Simulation summary

Formula & Space group & Method & Remark & Magnetic moment [μ_B/atom] \\
\hline
Au1 Ga1 Sm1 & Pnma, no. 62 & r²SCAN & 4f moments left out & 0.0 \\
N2 S1 Zr2 & P63/mmc, no. 194 & vdW-DF3-opt2 & - & 0.0 \\
Ga4 O7 Sr1 & C2/c, no. 15 & HSE & - & 0.0 \\
Li3 Mo1 O4 & I-42m, no. 121 & r²SCAN & - & 0.0 \\
Ga4 Ge1 Sb2 Se1 & I-4, no. 82 & r²SCAN+rVV10 & - & 0.0 \\
Rb1 Te1 Tl1 & Pnma, no. 62 & r²SCAN+U & - & 0.0 \\
Mo1 Ti1 & Cmmm, no. 65 & revTPSS & - & 0.0 \\
La1 Ni3 Rh2 & Cmmm, no. 65 & r²SCAN & the magnetic order is undecided & 0.0 \\
Mn1 Te7 Y4 & Cm, no. 8 & r²SCAN & - & 0.0 \\
Hf2MoIr & Fm-3m & r²SCAN & the magnetic order is undecided & 0.1 \\
Ba2 P2 Zn1 & Ibam, no. 72 & r²SCAN+rVV10 & - & 0.0 \\
N3 Ti2 Y1 & I4/mmm, no. 139 & r²SCAN & - & 0.0 \\
dimorphite (As4S3) & Pnma & r²SCAN+rVV10 & - & 0.0 \\
Ba1 Pt1 Sr1 Zn1 & Amm2, no. 38 & r²SCAN & - & 0.0 \\
F6 Na2 Ti1 & P321, no. 150 & HSE & - & 0.0 \\
Ir2 O12 Pr5 & C2/m, no. 12 & r²SCAN & 4f moments left out & 0.0 \\